Calculated properties

HSE06 hybrid DFT predicts that a Ce substitutional on Mo in orthorhombic molybdenum diphosphide (Cmc2$_{1}$) (substituted fraction x = 1/12) has an electronic density of states near the Fermi level (within about 0.4 eV) of 0.167 states/eV per atom.